Calculated properties

Calculations on C16H4Br4N4 (P-1) with HSEsol yield a calculated band gap of 2.24 eV.

Calculations on MgHgSe2 (C2/c) with LDA yield a formation energy of -0.73 eV per atom.

Calculations on Sc5Co4In (P4/mmm) with PET-OMat-S (machine-learned potential) yield a formation energy of -0.38 eV per atom.

With SevenNet-l3i5 (machine-learned potential), we obtain for PbCdSe2 (P3m1) (under 4 GPa) a volume of 31.4 Å³ per atom.